Simulation summary

Q: What does HSE06 on r2SCAN geometries give for a metal with a share of the trapped electrons at an O vacancy holding one H (charge -1; with two electrons trapped on metals) in amorphous indium zinc oxide with an atomic In:Zn ratio of 2:1 (remark: such values missed their lab check, which had only other elements; a learned potential made the glass; most sites may ionize in a larger cell; some sites aren't minima in HSE06; some sites include a lasting rearrangement of the glass; most sites are probably less stable than at charge +1)?
A: The ¹¹⁵In C_Q magnitude (mean of the 16 sites with 4 O neighbors) is 240 MHz.

Task: estimate the LAK on r2SCAN geometries result for the nearest metal to an H on metal at interstitial H (charge -1) in In-Ga-Zn oxide (amorphous, 1:4:1 metal atomic ratio) (remark: such values missed their lab check, which had only other elements; a learned potential made the glass; some sites include a lasting rearrangement of the glass; most sites probably have a lower form).
Answer: unsigned ¹¹⁵In QCC (C_Q), avg. of 6 In sites 181 MHz, ¹¹⁵In nuclear quadrupole coupling constant C_Q (absolute value, minimum over 6 indium sites) 95 MHz, ¹¹⁵In nuclear quadrupole coupling constant C_Q (absolute value, maximum over 6 indium sites) 280 MHz, standard deviation (1σ) of the magnitude of the ¹¹⁵In quadrupolar coupling constant C_Q over 6 In sites 66 MHz, average absolute quadrupolar coupling constant C_Q of In-115, 3 sites bonded to 4 O and 1 H 151 MHz and average absolute quadrupolar coupling constant C_Q of In-115, 3 sites bonded to 5 O and 1 H 211 MHz

Task: estimate the LAK on r2SCAN geometries result for a metal with a share of the trapped electrons at an O vacancy holding one H (charge -1; with two electrons trapped on metals) in In-Ga-Zn oxide (amorphous, 4:1:1 metal atomic ratio) (remark: such values missed their lab check, which had only other elements; a learned potential made the glass; most sites may ionize in a larger cell; some sites aren't minima in HSE06; some sites include a lasting rearrangement of the glass; most sites are probably less stable than at charge +1).
Answer: unsigned ¹¹⁵In QCC (C_Q), avg. of 33 In sites 247 MHz, ¹¹⁵In nuclear quadrupole coupling constant C_Q (absolute value, minimum over 33 indium sites) 116 MHz, ¹¹⁵In nuclear quadrupole coupling constant C_Q (absolute value, maximum over 33 indium sites) 415 MHz, standard deviation (1σ) of the magnitude of the ¹¹⁵In quadrupolar coupling constant C_Q over 33 In sites 68 MHz, ¹¹⁵In C_Q magnitude (mean of the 5 sites with 3 O neighbors) 264 MHz and ¹¹⁵In C_Q magnitude (mean of the 18 sites with 4 O neighbors) 258 MHz